Task: estimate the PBEsol result for Hf2CN (space group P-3m1).
Answer: ρ(300 K) 24.5 uOhm cm